Simulation summary

Stillinger-Weber (force field) run on Hg2Zn3Se4Te (R3m) finished: lowest ω_opt(Γ) (< 0 if imaginary) = 31.02 cm-1
hybrid DFT (HSE06) run on Rb₃SbTe₄ (I4̄3m) finished: ΔH_f = -0.77 eV atom⁻¹
DFT (r2SCAN) run on Ga₄Zr₃ (Immm), +1% (001) biaxial strain finished: cell length a = 3.860 Å, lattice parameter b = 3.949 Å, c = 17.38 Å, density = 6.927 g/cm³, average nearest-neighbour interatomic distance = 2.593 Å, shortest Zr nearest-neighbour distance = 2.795 Å
GAM run on MgPd5Cd2 (I4/mmm) (remark: doubtful: it relaxed to a cell whose proportions differ from the given one's by over 8%) finished: volume per atom = 17.4 Å³/atom
DFT-LDA run on Ni₂Au₃Sr (P6/mmm) finished: density of electronic states g(E) within roughly 0.2 eV on either side of the Fermi level = 0.631 states/eV per atom, maximum site-projected spin moment = 0.000 Bohr magnetons
DFT (r2SCAN) run on Ga₂Al₂InP₃As₂ (Cm) finished: volume per atom = 22.3 Å³/atom
r²SCAN+D3(BJ) run on C₅H₁₀N₂O₇P₂ (P1̄), P = 4 GPa finished: directional harmonic mean hole mass ⟨1/m_h*⟩⁻¹ = 3.016 m₀
DFT (PBEsol) run on Ag2AlInO4 (P2/m) finished: volume per atom = 12.7 Å³/atom
DFT (r2SCAN) run on Pt₄SrAs₆ (C2/c) finished: calculated band gap = 0.26 eV
mBEEF run on SnSeS (P4/mbm) finished: density of electronic states g(E) within roughly 0.4 eV on either side of the Fermi level = 0.058 states/eV per atom
DFT (PBEsol) run on W₂S₃ (P2₁/m), +0.5% (001) biaxial strain finished: density of electronic states g(E) within roughly 0.2 eV on either side of the Fermi level = 0.395 states/eV per atom, energy relative to the unstrained structure = 0.458 meV per atom, mean in-plane stress (negative in compression) = 1.094 GPa
MACE-MPA-0 (machine-learned potential) run on GaMn₄Ge₃ (R3) (remark: without LO-TO splitting) finished: ω_max(Γ) = 242 cm-1